First-principles data

At the r²SCAN+rVV10 level, the band of the bend of OH bonded to Hf (mixed with the bend of OH bonded to Hf and Si; one mode per cell) at the reacting site after the step Hf-O-H* + Zr(NMe2)4 → Hf-O-Zr(NMe2)3* + HNMe2 (earlier: HfCl4 binds at O-H and loses Cl as HCl, then H2O replaces the grafted group's Cl with OH, releasing HCl (three times)) on Q³ α-cristobalite SiO<sub>2</sub>(101) surface (4.9 SiOH nm⁻²) (1.6 nm² supercell) (remark: not checked against measurements; the product may have lower forms; less sure, as it couples to atoms that were held) shows an infrared intensity per cell for polarization perpendicular to the surface of 3.2 km/mol.